{"formula": "unsaturated bond on a Ge atom bonded to three other Ge atoms, close to the interface of SiO2 on Ge(001)", "case": "1.1 Å into the Ge from interface 2, total charge 0, reaction: Ge• + HF → Ge-F + H", "xc": "r2SCAN", "remark": "one path at one site in one model; a route with other bond changes is lower; only H's modes are counted; not checked against measurements", "forward-barrier shift from zero-point motion with hydrogen [eV]": -0.276, "ZPE correction to the forward barrier (D) [eV]": -0.195, "ZPVE correction to the reverse reaction barrier with H [eV]": -0.004, "change in reverse barrier height due to zero-point energy, D case [eV]": -0.003, "reaction ZPE change, products minus reactants, with ¹H [eV]": -0.271, "zero-point energy correction to the reaction energy, with deuterium [eV]": -0.192}
{"formula": "trivalent Si center back-bonded to two N atoms and one O atom near the Si(001)/Si4O5N2 interface", "case": "1.9 Å into the amorphous Si4O5N2 from interface 1, total charge 0, reaction: Si-Cl + H2O → Si-OH + HCl", "xc": "r2SCAN", "remark": "one path at one site in one model; more than one step, with one saddle converged; only H's modes are counted, with one too many at the saddle; not checked against measurements", "forward-barrier shift from zero-point motion with hydrogen [eV]": 0.016, "ZPE correction to the forward barrier (D) [eV]": 0.011, "ZPVE correction to the reverse reaction barrier with H [eV]": 0.113, "change in reverse barrier height due to zero-point energy, D case [eV]": 0.080, "reaction ZPE change, products minus reactants, with ¹H [eV]": -0.097, "zero-point energy correction to the reaction energy, with deuterium [eV]": -0.069}